Simulation summary

r²SCAN+rVV10 run on K2CuNbS4 in Fddd finished: hole mass parallel to the c-axis = 0.85 m_0, effective hole mass parallel to a = 1.1 m_0, hole effective mass along the b axis = 2.8 m_0